With B3LYP, we obtain for AgInGa4Te2S2Se4 in P2 (remark: doubtful: it includes the strain energy of another functional's geometry) an energy of mixing from AgInGa4S4Se4 and AgInGa4Te4Se4 in the P-42m structure of -1.38 meV/atom.